| Crystal | Symmetry | Case | Method | Remark | Result |
|---|---|---|---|---|---|
| aluminium | Fm-3m, cubic | Cu-B pair (Cu on Al's site and interstitial B), 108 atoms in the defect-free supercell | PBEsol on rescaled r2SCAN geometries | not checked against measurements; takes r2SCAN's k-mesh correction, which is too large for this functional; may not be converged with the k-mesh | E_bind for the most energetically favourable geometry found (positive if bound) 0.059 eV |
| Ir | Fm-3m | O-O pair (O off-centre on a vacant Ir site), 108-site supercell, 3.05 Å apart, on lattice sites 3.85 Å apart, sharing no host neighbours, each O beside 3 Ir | DFT (r2SCAN) | this method missed its lab check on indium's pairs in Cu and Ag; may include binding to the vacancy beside O; the interaction reaches far, so further shells and periodic images may matter | E_bind (> 0 attractive, < 0 repulsive) 0.325 eV |
| one Pb atom on free-standing pristine monolayer 1T-SnS2 | - | - | HSE06+rVV10 on r2SCAN+rVV10 geometries | the same calculation in r2SCAN+rVV10 missed its lab check; may not be converged | E_sheet + E_free atom − E_sheet+atom at the most stable site 2.19 eV |
| Ni single atom on pristine 1H-phase MoS₂ monolayer, free-standing | - | - | RPBE on r2SCAN+rVV10 geometries | the same calculation in r2SCAN+rVV10 missed its lab check | E_sheet + E_free atom − E_sheet+atom at the most stable site 2.65 eV; saddle-point energy for passing through, measured from the free-atom limit 1.20 eV |
| elemental ruthenium | P6₃/mmc, hexagonal | C-C pair (interstitial C), pair at 4.28 Å in a cell of 96 lattice sites, no bridging host atoms, 6 Ru in the first shell of each C | RPBE on rescaled r2SCAN geometries | not checked against measurements; may not be converged with the cell's size; may not be converged with the k-mesh | E_bind (> 0 attractive, < 0 repulsive) 0.043 eV |
| lone Au atom on a free-standing 1H-MoS₂ sheet, one layer thick, with Re substituting for one Mo | - | - | HSE06+rVV10 on r2SCAN+rVV10 geometries | the same calculation in r2SCAN+rVV10 missed its lab check | E_sheet + E_free atom − E_sheet+atom at the most stable site 1.10 eV; saddle-point energy for passing through, measured from the free-atom limit 3.62 eV; energy change from an adatom on the pristine sheet to the most stable site -0.30 eV; transition-state energy for passing through the sheet, relative to an adatom on the pristine sheet 4.42 eV |
| single Pd atom on free-standing ML 1H-MoS₂ with a pair of nearest-neighbour vacant S columns | - | - | RPBE on r2SCAN+rVV10 geometries | the same calculation in r2SCAN+rVV10 missed its lab check | E_sheet + E_free atom − E_sheet+atom at the most stable site 3.13 eV; saddle-point energy for passing through, measured from the free-atom limit -0.17 eV; energy change from an adatom on the pristine sheet to the most stable site -1.60 eV; transition-state energy for passing through the sheet, relative to an adatom on the pristine sheet 1.35 eV |
| single Cr atom on unsupported 1H-phase TaS₂ monolayer with one substitutional O at an upper-face S site | - | - | rev-vdW-DF2 | the same calculation in r2SCAN+rVV10 missed its lab check | E_sheet + E_free atom − E_sheet+atom at the most stable site 3.75 eV; saddle-point energy for passing through, measured from the free-atom limit -1.07 eV; energy relative to bulk Cr at its deepest site 0.59 eV; energy relative to bulk Cr at the transition state for passing through 3.27 eV; energy change from an adatom on the pristine sheet to the most stable site -0.12 eV; transition-state energy for passing through the sheet, relative to an adatom on the pristine sheet 2.57 eV |
| In adatom on free-standing bicrystalline graphene with a pentagon-heptagon tilt boundary, θ = 21.8° | - | - | r2SCAN+rVV10 | this method missed its lab check | E_sheet + E_free atom − E_sheet+atom at the most stable site 1.52 eV; saddle-point energy for passing through, measured from the free-atom limit 7.44 eV; energy relative to bulk In at its deepest site 1.12 eV; energy relative to bulk In at the transition state for passing through 10.08 eV; energy change from an adatom on the pristine sheet to the most stable site -0.58 eV; transition-state energy for passing through the sheet, relative to an adatom on the pristine sheet 8.38 eV |
| one Au atom on suspended single-layer 1H-TaS₂ with two vertically aligned S vacancies, one per face | - | - | RPBE on rev-vdW-DF2 geometries | the same calculation in r2SCAN+rVV10 missed its lab check | E_sheet + E_free atom − E_sheet+atom at the most stable site 3.01 eV; saddle-point energy for passing through, measured from the free-atom limit -1.66 eV; energy change from an adatom on the pristine sheet to the most stable site -2.08 eV; transition-state energy for passing through the sheet, relative to an adatom on the pristine sheet -0.73 eV |
| single Ti adatom on suspended graphene with a six-atom vacancy formed by removing one hexagonal ring | - | - | HSE06+rVV10 on r2SCAN+rVV10 geometries | the same calculation in r2SCAN+rVV10 missed its lab check | E_sheet + E_free atom − E_sheet+atom at the most stable site 8.17 eV; energy change from an adatom on the pristine sheet to the most stable site -6.83 eV |
| lone K adatom on a suspended h-BN sheet, one layer thick, with a tetravacancy of one N and its three neighbours, its 6 edge atoms replaced by O | - | - | rev-vdW-DF2 on r2SCAN+rVV10 geometries | the same calculation in r2SCAN+rVV10 missed its lab check | E_sheet + E_free atom − E_sheet+atom at the most stable site 1.03 eV; saddle-point energy for passing through, measured from the free-atom limit -0.84 eV; energy change from an adatom on the pristine sheet to the most stable site -0.81 eV; transition-state energy for passing through the sheet, relative to an adatom on the pristine sheet -0.63 eV |
| one Cd atom on free-standing monolayer 1H-WSe2 with one Se vacancy in the upper face | - | - | rev-vdW-DF2 on r2SCAN+rVV10 geometries | the same calculation in r2SCAN+rVV10 missed its lab check | E_sheet + E_free atom − E_sheet+atom at the most stable site -0.17 eV; saddle-point energy for passing through, measured from the free-atom limit 5.36 eV; energy change from an adatom on the pristine sheet to the most stable site 0.33 eV; transition-state energy for passing through the sheet, relative to an adatom on the pristine sheet 5.52 eV |
| Zn single atom + V_Se(top) in free-standing 1T-PtSe₂ monolayer | - | - | RPBE on r2SCAN+rVV10 geometries | the same calculation in r2SCAN+rVV10 missed its lab check | E_sheet + E_free atom − E_sheet+atom at the most stable site 0.64 eV; saddle-point energy for passing through, measured from the free-atom limit 0.55 eV; energy change from an adatom on the pristine sheet to the most stable site -1.11 eV; transition-state energy for passing through the sheet, relative to an adatom on the pristine sheet 0.08 eV |
| one Ag atom on suspended single-layer 1H-MoSe₂ with two vertically aligned Se vacancies, one per face | - | - | r2SCAN+rVV10 | this method missed its lab check | E_sheet + E_free atom − E_sheet+atom at the most stable site 2.50 eV; saddle-point energy for passing through, measured from the free-atom limit 0.19 eV; energy relative to bulk Ag at its deepest site 0.67 eV; energy relative to bulk Ag at the transition state for passing through 3.36 eV; energy change from an adatom on the pristine sheet to the most stable site -1.65 eV; transition-state energy for passing through the sheet, relative to an adatom on the pristine sheet 1.04 eV |
| copper | Fm-3m, cubic | Ru-F pair (Ru on Cu's site and F on Cu's site), 108-site supercell, 2.90 Å apart, on lattice sites 2.53 Å apart, sharing no host neighbours | PBEsol on rescaled r2SCAN geometries | the same calculation in r2SCAN missed its lab check on indium's pairs in Cu and Ag | E_bind (> 0 attractive, < 0 repulsive) -0.173 eV |
| K adatom on a free-standing 1T-ZrS₂ monolayer with a nearest-neighbour S divacancy across the layer, one vacancy in the top and one in the bottom face | - | - | RPBE on r2SCAN+rVV10 geometries | the same calculation in r2SCAN+rVV10 missed its lab check; includes a lasting relaxation of the sheet; the empty opening is metastable | E_sheet + E_free atom − E_sheet+atom at the most stable site 2.59 eV; saddle-point energy for passing through, measured from the free-atom limit -0.02 eV; energy change from an adatom on the pristine sheet to the most stable site -0.05 eV; transition-state energy for passing through the sheet, relative to an adatom on the pristine sheet 2.53 eV |
| single Fe atom on freestanding 1H-MoS₂ monolayer with one S vacancy in the top S layer | - | - | HSE06+rVV10 on r2SCAN+rVV10 geometries | the same calculation in r2SCAN+rVV10 missed its lab check | E_sheet + E_free atom − E_sheet+atom at the most stable site 3.41 eV; saddle-point energy for passing through, measured from the free-atom limit 0.73 eV; energy change from an adatom on the pristine sheet to the most stable site -2.37 eV; transition-state energy for passing through the sheet, relative to an adatom on the pristine sheet 1.77 eV |
| one Pd atom on free-standing single-layer h-BN with a one-ring hole of six atoms, mono-H-terminated at its 6 rim atoms | - | - | r2SCAN+rVV10 | this method missed its lab check | E_sheet + E_free atom − E_sheet+atom at the most stable site 1.64 eV; saddle-point energy for passing through, measured from the free-atom limit -1.62 eV; energy relative to bulk Pd at its deepest site 2.80 eV; energy relative to bulk Pd at the transition state for passing through 2.82 eV; energy change from an adatom on the pristine sheet to the most stable site -0.34 eV; transition-state energy for passing through the sheet, relative to an adatom on the pristine sheet -0.33 eV |
| single Ru atom on free-standing ML 1H-MoSe₂ with a pair of nearest-neighbour vacant Se columns | - | - | HSE06+rVV10 on r2SCAN+rVV10 geometries | the same calculation in r2SCAN+rVV10 missed its lab check | E_sheet + E_free atom − E_sheet+atom at the most stable site 5.23 eV; saddle-point energy for passing through, measured from the free-atom limit -4.28 eV; energy change from an adatom on the pristine sheet to the most stable site -3.05 eV; transition-state energy for passing through the sheet, relative to an adatom on the pristine sheet -2.10 eV |
| one Ni atom on free-standing monolayer 1H-TaS2 with O in place of one S of the upper face | - | - | RPBE on rev-vdW-DF2 geometries | the same calculation in r2SCAN+rVV10 missed its lab check | E_sheet + E_free atom − E_sheet+atom at the most stable site 3.65 eV; saddle-point energy for passing through, measured from the free-atom limit -1.27 eV; energy change from an adatom on the pristine sheet to the most stable site -0.20 eV; transition-state energy for passing through the sheet, relative to an adatom on the pristine sheet 2.18 eV |
| single Ag adatom on a free-standing pristine hexagonal SiO₂ bilayer | - | - | RPBE on r2SCAN+rVV10 geometries | the same calculation in r2SCAN+rVV10 missed its lab check | E_sheet + E_free atom − E_sheet+atom at the most stable site -0.93 eV; saddle-point energy for passing through, measured from the free-atom limit 1.45 eV |
| one nitrogen atom on free-standing single-layer hexagonal BN containing a single boron vacancy | - | - | RPBE-D3(0) on r2SCAN+rVV10 geometries | barely checked against measurements | BE at the most stable site (vs. gas-phase atom, positive if bound) 8.37 eV; energy relative to ½ N2 (at its deepest site) -3.33 eV; energy relative to an adatom on the pristine sheet (at its deepest site) -7.95 eV |
| one Sb atom on free-standing monolayer 1H-TaS2 with O in place of one S of the upper face | - | - | r2SCAN+rVV10 on rev-vdW-DF2 geometries | this method missed its lab check; noisy, as this method makes the sheet falsely magnetic; a site away from the opening is lower | E_sheet + E_free atom − E_sheet+atom at the most stable site 1.96 eV; energy change from an adatom on the pristine sheet to the most stable site -0.15 eV |